Simulation summary

When triclinic C14H8AuBi6O2 [P-1] (pressurized to 3 GPa) is calculated with HSE06+D3(BJ), the D(E) averaged from about 0.4 eV below to about 0.4 eV above EF is 0.081 states/eV per atom.
When MoCo2Pt [I4/mmm] (at 2.5 GPa) is calculated with LDA, the D(E) averaged from about 0.4 eV below to about 0.4 eV above EF is 1.239 states/eV per atom and the max. atomic spin moment ms is 0.542 μ_B.
We ran r2SCAN on orthorhombic CoIrW2 [Pmma] ((010) plane strained biaxially by -0.75%) and found that its D(E) averaged from about 0.4 eV below to about 0.4 eV above EF is 0.733 states/eV per atom, its energy relative to the unstrained structure is 3.366 meV/atom and its avg. in-plane stress (+ = tension) is -4.989 GPa.
We ran PBEsol on Pb5Si4C3 [Pm] (at 1 GPa) and found that its D(E) averaged from about 0.4 eV below to about 0.4 eV above EF is 0.272 states/eV per atom.
We ran PBEsol on orthorhombic Au4GeSb2Sn [Cmmm] and found that its D(E) averaged from about 0.4 eV below to about 0.4 eV above EF is 0.422 states/eV per atom.
We ran PBEsol on orthorhombic AsCu3Te4 [Pmn2_1] and found that its D(E) averaged from about 0.4 eV below to about 0.4 eV above EF is 0.436 states/eV per atom.
We ran HSE06 on orthorhombic FeGaIr2PdTi2Zn [I2_12_12_1] (under uniaxial strain of +2.4% in the [100] direction) and found that its D(E) averaged from about 0.4 eV below to about 0.4 eV above EF is 0.349 states/eV per atom, its spin polarisation of the electronic states near the Fermi level is 7.94 % and its max. atomic spin moment ms is 2.702 μ_B.
When orthorhombic HfPbRh [Pnma] (under uniaxial strain of +1.5% in the [100] direction) is calculated with r2SCAN, the D(E) averaged from about 0.4 eV below to about 0.4 eV above EF is 0.533 states/eV per atom, the energy relative to the unstrained structure is 0.963 meV/atom and the stress along the uniaxial loading direction (positive for tension) is 1.043 GPa.
We ran r2SCAN on orthorhombic AlIn2Sb3 [Imm2] (+2% uniaxial deformation along [100], cell otherwise fixed) and found that its D(E) averaged from about 0.4 eV below to about 0.4 eV above EF is 0.324 states/eV per atom, its energy relative to the unstrained structure is 4.309 meV/atom and its stress along the uniaxial loading direction (positive for tension) is 2.523 GPa.
We ran PBEsol on tetragonal Fe6N2NiPt [P4/mmm] (ordered P4/mmm structure with 67% unlike-atom pairs) and found that its D(E) averaged from about 0.4 eV below to about 0.4 eV above EF is 1.007 states/eV per atom, its spin polarisation of the electronic states near the Fermi level is -47.14 %, its max. atomic spin moment ms is 2.366 μ_B and its ΔE relative to the Fm-3m configuration is -1.814 meV/atom.
We ran revTPSS on tetragonal Al9Cu4NiRu2 [P4mm] and found that its D(E) averaged from about 0.4 eV below to about 0.4 eV above EF is 0.284 states/eV per atom.
We ran PBEsol on orthorhombic MnPd5 [Amm2] (under uniaxial strain of -1.5% in the [100] direction) and found that its D(E) averaged from about 0.4 eV below to about 0.4 eV above EF is 1.307 states/eV per atom, its energy relative to the unstrained structure is 1.787 meV/atom and its stress along the uniaxial loading direction (positive for tension) is -2.859 GPa.
We ran TM on triclinic Al11Cr4 [P-1] (under uniaxial strain of +1.2% in the [100] direction) and found that its D(E) averaged from about 0.4 eV below to about 0.4 eV above EF is 0.469 states/eV per atom, its spin polarisation of the electronic states near the Fermi level is -32.53 % and its max. atomic spin moment ms is 1.747 μ_B.
When orthorhombic Ag2CdSe2SnTe2 [Ama2] is calculated with PBEsol, the D(E) averaged from about 0.4 eV below to about 0.4 eV above EF is 0.393 states/eV per atom and the ΔE relative to the Fmm2 configuration is 59.70 meV/atom.
When trigonal Al4CoNi4Ru2 [P3m1] is calculated with PBEsol, the D(E) averaged from about 0.4 eV below to about 0.4 eV above EF is 0.947 states/eV per atom, the spin polarisation of the electronic states near the Fermi level is -8.91 % and the max. atomic spin moment ms is 0.299 μ_B.
When triclinic GaGeIn2Zn2 [P-1] (ordered P-1 structure with 67% unlike-atom pairs) is calculated with r2SCAN+SOC, the D(E) averaged from about 0.4 eV below to about 0.4 eV above EF is 0.337 states/eV per atom.
We ran mBEEF on monoclinic AgCd3Sc8 [C2/m] (+3.38% shear deformation between [010] and [100]) and found that its D(E) averaged from about 0.4 eV below to about 0.4 eV above EF is 1.298 states/eV per atom.
When monoclinic AuZn5 [P2_1/m] is calculated with PBEsol, the D(E) averaged from about 0.4 eV below to about 0.4 eV above EF is 0.265 states/eV per atom.
When La2IrIn8 [P4/mmm] (+1% uniaxial strain along [110]) is calculated with r2SCAN, the D(E) averaged from about 0.4 eV below to about 0.4 eV above EF is 0.383 states/eV per atom, the energy relative to the unstrained structure is 0.776 meV/atom and the stress along the uniaxial loading direction (positive for tension) is 0.879 GPa.
We ran PBEsol on hexagonal BiSbSc2 [P6_3/mmc] and found that its D(E) averaged from about 0.4 eV below to about 0.4 eV above EF is 0.306 states/eV per atom and its E_rel (reference: P3m1 ordering, 25% unlike pairs) is -5.846 meV/atom.
We ran r2SCAN+D3(BJ) on Nb2Re2S5Te3 [P3m1] and found that its D(E) averaged from about 0.4 eV below to about 0.4 eV above EF is 0.738 states/eV per atom.
When Al [R-3m] is calculated with TPSS, the D(E) averaged from about 0.4 eV below to about 0.4 eV above EF is 0.230 states/eV per atom.
When monoclinic As4Ga6NP [Pm] is calculated with r2SCAN, the D(E) averaged from about 0.4 eV below to about 0.4 eV above EF is 0.021 states/eV per atom.
When Y2Ag2MgGa2 [P1] (P1 order) is calculated with TASK, the D(E) averaged from about 0.4 eV below to about 0.4 eV above EF is 0.483 states/eV per atom.